DFT results

CCSD(T)//ωB97X-D3(BJ) predicts that the gas-phase dissociation In(NHMe) → In + NHMe (remark: not checked against measurements) has a dissociation energy at 0 K of 2.74 eV.